DFT results

With r2SCAN meta-GGA, we obtain for AgRbS$_{3}$Zr [Cmcm] a bulk modulus of 39 GPa.
Calculations on an O vacancy defect in O$_{13}$Y$_{2}$Zr$_{5}$ [P1] with r2SCAN, against HSE06's band edges yield a O vacancy's donor level below the conduction-band bottom of 1.35 eV, a defect's deepest level, from the nearer band edge of 1.35 eV and a defect's acceptor level, above the valence-band top of 4.81 eV.
Calculations on Na$_{5}$S$_{6}$SbSe$_{2}$W [P2] with r2SCAN meta-GGA yield a density of 3.28 g/cm³, an energy above competing phases of 8 meV/atom and a cohesive energy of 3.52 eV/atom.
With r2SCAN meta-GGA, we obtain for Na2Ge2O5 [Pbca] a magnetic moment of 0.0 μB/atom.
Calculations on Al$_{8}$Nb$_{3}$Ti [P4/mmm] with r2SCAN meta-GGA yield a volume of 16 Å³/atom.
Calculations on ThCu2As2 [Pnma] (slab: large) with RPBE (remark: −0.15 eV on another face) yield an adsorption energy of H by RPBE of -0.83 eV.
With HSE06 hybrid DFT, we obtain for LuO$_{9}$Sb$_{3}$ [P2$_{1}$/m] a theoretical band gap of 3.3 eV.
Calculations on Sc$_{3}$Te$_{4}$ [Cmmm] with r2SCAN+rVV10 yield a density of 5.45 g/cm³, an energy above competing phases of 19 meV/atom, a cohesive energy of 4.67 eV/atom and a states at Fermi level of 0.34 per eV per atom.
With r2SCAN meta-GGA, we obtain for AlAs$_{7}$Be$_{8}$GdNa$_{7}$O$_{32}$ [C2] a density of 3.55 g/cm³, an energy above competing phases of 44 meV/atom and a cohesive energy of 5.01 eV/atom.
With r2SCAN+rVV10, we obtain for O$_{6}$TeW [R$\bar{3}$] a density of 7.15 g/cm³, an energy above competing phases of 17 meV/atom and a cohesive energy of 5.14 eV/atom.
Calculations on a (001) slab of B$_{3}$Co$_{2}$NiTaW$_{2}$ [P2$_{1}$/c] (non-spin-polarized) with r2SCAN meta-GGA yield a work function of 4.3 eV.
With r2SCAN+U, we obtain for a (001) slab of alpha-copper(II) orthovanadate [P$\bar{1}$] a surface energy of 0.6 J/m2.
With HSE06+D3, we obtain for ordered Bi$_{2}$Te$_{1.5}$S$_{1.5}$ [R3m] a magnetic moment of 0.0 μB/atom.
With r2SCAN meta-GGA, we obtain for Ga$_{10}$Ni$_{3}$Pt$_{2}$ [R$\bar{3}$m] a volume of 16 Å³/atom.
With r2SCAN meta-GGA, we obtain for PbIn2O5 [Cmcm] a magnetic moment of 0.0 μB/atom.
Calculations on CsRh$_{28}$Te$_{4}$ [P4/mmm] with r2SCAN meta-GGA yield a bulk modulus of 68 GPa.
With r2SCAN meta-GGA, we obtain for O$_{2}$RbY [P6$_{3}$/mmc] a magnetic moment of 0.0 μB/atom.
Calculations on Ca$_{4}$Ge$_{2}$S$_{3}$ [P6$_{3}$/mmc] with r2SCAN+rVV10 yield a magnetic moment of 0.0 μB/atom.
With r2SCAN meta-GGA, we obtain for Ba5Nb5O14 [P2/m] a magnetic moment of 0.0 μB/atom.
Calculations on Bi$_{2}$O$_{11}$Si$_{4}$ [P1] with r2SCAN meta-GGA yield a shear modulus of 12 GPa and a Young's modulus of 25 GPa.
With r2SCAN meta-GGA, we obtain for B$_{6}$Hf$_{2}$Lu [R$\bar{3}$m] a bulk modulus of 232 GPa.
With r2SCAN meta-GGA, we obtain for PtW2N3 [P-6m2] a bulk modulus of 340 GPa.
With r2SCAN meta-GGA, we obtain for a (100) slab of Al$_{39}$Ti$_{19}$Zr$_{2}$ [Pmmm] a surface energy of 1.9 J/m2.
With r2SCAN+rVV10, we obtain for the (0001) surface of In2Bi [P63/mmc] a surface energy of 0.5 J/m2.